First-principles data

compound, symmetry, system, functional, DOS within ~0.2 eV of EF [states/eV per atom]
(112̄0) Zr₄C₂TeSe surface, P6̄m2, 6.9 Å thick, GGA-PBEsol, 0.593
HfZr₂Zn₃, P4/mmm, -, vdW-DF-C09, 0.257